Calculations on SrTiO3 (Pnma) (on the lattice of SrHfO3) with GGA-PBEsol (remark: doubtful) yield a hole conductivity effective mass (directional harmonic mean) of 1.245 mₑ. With PBE+D3(BJ), we obtain for LiPNF (R3m, rhombohedral) (lattice fixed to that of LiAsNF) a hole conductivity effective mass (directional harmonic mean) of 1.378 mₑ. Calculations on Mg₂GeSiN₄ (P2₁, monoclinic) with GGA-PBE yield a hole conductivity effective mass (directional harmonic mean) of 1.614 mₑ. Calculations on GeSi₃O₈ (P2/m, monoclinic) with PBEsol+U yield a hole conductivity effective mass (directional harmonic mean) of 1.242 mₑ.